Calculated properties

| Crystal | Symmetry | Theory | Remark | Refractive index (RI) | Double refraction | expt. |
|---|---|---|---|---|---|---|
| inverse spinel MgFe$_2$O$_4$ | Imma | PBE+U | of the electrons alone, at long wavelengths | 2.45 | 0.105 | MgFe2O4 (spinel, Fd-3m): refractive index = 2.35 (at 589 nm) |
| α-Bi$_2$Mo$_3$O$_{12}$ | - | RPBE | it relaxed far from the starting structure; of the electrons alone, at long wavelengths | 1.93 | 0.422 | - |